compound; system; theory; remark; binding energy relative to interstitial H 6.0 Å into amorphous InGaZnO₄, bound positive, Fermi level at the amorphous InGaZnO₄ valence band edge [eV]; H dissociation energy to interstitial H 6.0 Å into a-InGaZnO₄, EF at the CBM of a-InGaZnO₄ [eV]
an O vacancy with added H near the interface of amorphous SiO2 on amorphous InGaZnO4; 2.2 Å into the amorphous InGaZnO4 from interface 2; DFT (r2SCAN); "one site in one model; includes a wider rearrangement of the stack; an unsure charge correction; a lower structure may be missing; the passivant doesn't stay bonded at the defect; not checked against measurements"; 0.51; 0.51